LaHfSbO6 (space group P312), +1% biaxial strain in the (11-20) plane / r²SCAN / median energy of optical transitions 9.364 eV / elastic strain energy 1.530 meV atom⁻¹ / average in-plane stress (tensile positive) 1.920 GPa
Cs5AuO2Te (space group P4/mmm), uniaxially strained by -1.5% along [001] / r²SCAN / median energy of optical transitions 6.080 eV / elastic strain energy 1.123 meV atom⁻¹ / applied uniaxial stress (σ > 0 for tension) -0.599 GPa